Simulation summary

MgCdZnSe3 (space group P6_3mc), Zn_{Cd}^× defect, 36 atoms per supercell, pure elements as reference / DFT (PBEsol) / defect formation energy -0.2 eV
In2PSb (space group Ima2), neutral In vacancy (next to 1 P and 3 Sb), 32-atom cell, from the pure elements / r²SCAN+D4 (remark: doubtful: it includes the strain energy of another functional's geometry) / defect formation energy 2.5 eV
Ti3VGeSi7 (space group P2), neutral Si vacancy (site 6 of 7), 36-atom cell, from the pure elements / DFT (r2SCAN) / defect formation energy 2.1 eV
Cd4Hg2S5Te (space group C222), Te_{S}^× defect (site 1 of 3), 24 atoms per supercell, pure elements as reference / DFT (PBEsol) / defect formation energy 0.6 eV